We ran DFT-HSE06 on InAl₂AsP₂ (space group P3m1, No. 156) and found that its cell volume per atom is 23.0 A^3/atom.
When the Nb-Ir-Ga compound NbIrGa (space group P6̄2m, No. 189) is calculated with PET-OMat-S (machine-learned potential), the cell volume per atom is 15.8 A^3/atom.